crystal, symmetry, theory, net moment [μB per atom]
ScIr2O6, "P-31m, trigonal", r2SCAN, 0.00
CsHfTe2, "R-3m, rhombohedral", r²SCAN+rVV10, 0.00